First-principles data

Q: What does GGA-PBEsol give for In$_{5}$As$_{2}$Sb$_{3}$ [C2/m]?
A: The cell volume per atom is 25.5 Å3/atom.

Task: estimate the SCAN+rVV10 result for Rb$_{4}$KF$_{5}$ [I4/m].
Answer: calculated direct band gap 6.178 eV

Q: What does WC give for a (101) slab of CdO (approximately 10 Å thick, with Hg on the outermost Cd sites)?
A: The ionisation energy is 5.88 eV.

Task: estimate the r²SCAN result for a (10$\bar{1}$0) slab of Y$_{2}$Pt$_{4}$InAl (approximately 8 Å thick).
Answer: calculated VBM–CBM gap 0.00 eV

Task: estimate the r²SCAN result for a neutral missing Zn atom ($\mathrm{V_{Zn}}$) in Sr$_{2}$Au$_{6}$Zn$_{3}$ [R$\bar{3}$c] (supercell size: 44 atoms).
Answer: average DOS within approximately ±0.4 eV of the Fermi level 0.327 states/eV per atom

Task: estimate the HSE result for the (11$\bar{2}$0) face of Hg$_{2}$ZnTe$_{3}$ [P3m1] (4.5 Å slab).
Answer: electron affinity 3.35 eV

Task: estimate the PET-OMat-S (machine-learned potential) result for a P atom occupying a C lattice site ($\mathrm{P_{C}}$) (next to 2 Hf and 4 V) in Hf$_{2}$VC$_{3}$ [I4/mmm] (1-in-15 replacement).
Answer: ΔE$_{sub}$ -0.32 eV

Task: estimate the TM result for a S atom occupying a P lattice site ($\mathrm{S_{P}}$) (next to 3 Hf and 3 Zr) in HfZr$_{3}$Sb$_{2}$P$_{2}$ [P3m1] (1-in-8 replacement).
Answer: average DOS within approximately ±0.4 eV of the Fermi level 0.269 states/eV per atom